Computed values

A surface Co atom (bonded to 9 Co, and to Cl and Mo of the adsorbate; 0.2 Å above the adsorbate-free surface's top heavy atom) beside the adsorbed product of the step MoO2Cl2 → MoOCl2* + O* on adsorbate-free Co(0001) (1.19 nm⁻² coverage) was studied in r2SCAN on r2SCAN+rVV10 geometries (remark: the product may have lower forms), where its atoms-in-molecules (AIM) charge on Co in the ground state equals 0.10 e, its Bader charge of Co with the core hole (hole charge included) equals -0.01 e, its local spin magnetic moment on Co in the ground state equals 1.76 μB and its m_spin at the Co site (core hole present) equals 0.44 μB. Within r2SCAN on r2SCAN+rVV10 geometries, a surface Co atom (bonded to 7 Si, and to C of the adsorbate; 0.3 Å below the adsorbate-free surface's top heavy atom) beside reacted Co(CO)3(NO) (split into C2CoNO3 (on Co and Si) and CO (on Co)) on clean CoSi2(111) surface with Si–Co–Si trilayer termination (0.91 nm⁻² coverage) (remark: other products may be lower) is found to have an atoms-in-molecules (AIM) charge on Co in the ground state of -0.63 e and a Bader charge of Co with the core hole (hole charge included) of -0.45 e.